DFT results

DFT (PBEsol) gives CuCoS2 [R-3m, #166] (remark: doubtful: the gap is so narrow that the bands may be inverted) a harmonic average of the effective mass of holes over crystal directions of 1.162 m₀.